First-principles data

## HfO₂ (C2/m, #12)
r2SCAN results
Wulff-shape surface energy Σγ_hkl A_hkl/ΣA_hkl: 1.00 J m-2
percentage of total facet area from the dominant form in the equilibrium morphology: 35 %
Wulff shape flatness: 1.16
elongation of the crystal's equilibrium form: 1.24
sphericity of the equilibrium crystal shape: 0.86
formation energy at a particle size of 5 nm: -3.593 eV atom⁻¹

## La₂IrSi₃ (P6/mmm, #191)
r²SCAN+rVV10 results
ΔHf: -1.0 eV atom⁻¹

## Rb₂LiLaH₆ (Fm3̄m, #225)
r2SCAN results
G-modulus: 9 GPa
Young's modulus: 23 GPa

## Ti₂TcFe (P4/mmm, #123), (102)-oriented surface
r2SCAN results
γ_surf: 2.5 J m-2

## CsIr2As2 (I4/mmm)
r2SCAN results
E_surf for the lowest-energy termination of the most easily formed face: 0.32 J m-2
Φ (lowest-energy face, lowest-energy termination): 1.45 eV

## Ta₇Nb₁₂N₂₀ (R3̄m, #166)
r2SCAN results
magnetic moment per atom: 0.0 μB/atom

## Zr3Sn2C2 (R-3m)
r2SCAN results
calculated density: 7.17 g/cc
ΔE vs. competing phases: 77 meV/atom
cohesive energy Ec: 6.28 eV atom⁻¹
N(EF): 0.27 per eV per atom

## ZnSiO₃ ilmenite
r2SCAN results
calculated Eg: 4.7 eV

## CoCuZn₂Sb₂ (I4̄2d, #122)
r²SCAN+rVV10 results
bulk modulus: 107 GPa

## Na₂Li₇Mg₃Au₆In₃Sn₃ (P3m1, #156)
r²SCAN+rVV10 results
bulk modulus: 60 GPa

## Pt₃₅SnS₃₆ (Pmm2, #25)
r²SCANh results
average volume per atom: 19 Å^3/atom

## MgCd3GeS6 (Cc)
HSE06 results
ΔHf: -0.8 eV atom⁻¹